[hybrid DFT (HSE06)] PaOF3 in Cc: calculated smallest direct gap = 5.04 eV
[r²SCANh] Li2SiS3 in Cmc21: calculated smallest direct gap = 4.35 eV, calculated density = 1.96 g/cm3, E_compound − E_competing phases = -8 meV atom⁻¹; vs experimental value: density = 1.97 g/cm³ (equilibrium orthorhombic, calculated from lattice parameters)